First-principles data

With PBEsol, we obtain for a perfect crystal of C11b WSi2 (uniaxially strained normal to (112) at 0 K, clamped laterally, no shear deformation, smallest cell, slip suppressed by construction) (remark: not checked against measurements) a theoretical strength σth (maximum normal stress in tension) of 36.4 GPa.
Calculations on substitutional S at the Σ9 (221)[1-10] symmetric tilt grain boundary of fcc Cu (1 S per 0.39 nm² of GB, tension ⊥ GB, 0 K, fixed lateral cell, 80-site bicrystal, min. lateral size 5.1 Å, GB–GB distance 12 Å) with RPBE (remark: not checked against measurements; less sure, as a step didn't converge; a rearranged structure's, as it gave way in part first, so it may depend much on the loading steps; usually a few % past an instability) yield a theoretical strength σth (maximum normal stress in tension) of 9.2 GPa.